Computed values

r²SCAN gives iron substituting for carbon (Fe_C) in 3C-SiC (charge +2, 2 unpaired electrons, Fe relaxed off the site, like an interstitial beside a vacancy) an on-site force constant of Fe along the softest direction of 6.8 eV/Å², an on-site IFC of Fe (intermediate axis) of 20.8 eV/Å² and an on-site spring constant k_max of iron in the direction of greatest stiffness of 20.8 eV/Å².
GGA-PBEsol gives iron substituting for indium (Fe_In) in ZnInGaO₄ (zinc indium gallium oxide) (R3m) (ordered model, charge +2, 3 unpaired electrons) (remark: its small supercell probably lowers the symmetry) an on-site force constant of Fe along the softest direction of 17.5 eV/Å², an on-site IFC of Fe (intermediate axis) of 22.4 eV/Å² and an on-site spring constant k_max of iron in the direction of greatest stiffness of 22.5 eV/Å².
GGA-PBEsol predicts that iron substituting for gallium (Fe_Ga) in corundum-type Ga₂O₃ (neutral, 5 unpaired electrons) has an on-site force constant of Fe along the softest direction of 12.6 eV/Å², an on-site IFC of Fe (intermediate axis) of 16.7 eV/Å² and an on-site spring constant k_max of iron in the direction of greatest stiffness of 16.7 eV/Å².
GGA-PBEsol gives iron substituting for aluminum (Fe_Al) in sapphire (Al₂O₃) (neutral, 5 unpaired electrons) an on-site force constant of Fe along the softest direction of 15.3 eV/Å², an on-site IFC of Fe (intermediate axis) of 20.5 eV/Å² and an on-site spring constant k_max of iron in the direction of greatest stiffness of 20.5 eV/Å².